formula  symmetry  case  method  remark  ΔE_sub [eV]
Na2H4NiSe2O10  P-1  P substituting for O (site 4 of 5), 1 in 20  hybrid DFT (HSE06)  -  4.6
perovskite calcium titanate  Pnma  Ti-site Sc, 1 out of 8  r2SCAN+D3(BJ)  -  2.2
hexagonal Cs-K-Bi compound Cs₅KBi₂  P6̄m2  K-site Ba, 1 out of 4  hybrid DFT (HSE06)  -  -0.2
tetragonal Ta-Mo compound TaMo  I4/mmm  Ta-site Nb (8-fold site), 1 out of 16  DFT (r2SCAN)  -  0.1
cubic Mg-Ag-In compound MgAg₂In  Fm3̄m  Ag-site Au, 1 out of 16  DFT (LDA)  doubtful: it includes the strain energy of another functional's geometry  -0.5
chalcopyrite magnesium silicon arsenide  -  Mg-site Nb, 1 out of 16  DFT (r2SCAN)  doubtful  2.8
tetragonal LaIrSiN  P4/nmm  Ir-site Sb, 1 out of 8  PET-MAD-S 1.6 (machine-learned potential)  -  3.6
orthorhombic magnesium orthovanadate  Cmce  vanadium-site Ge, 1 out of 4  r2SCAN+D3(BJ)  -  5.0